r²SCAN gives Zr2CN (No. 51) a formation energy from the elements of -1.38 eV atom⁻¹.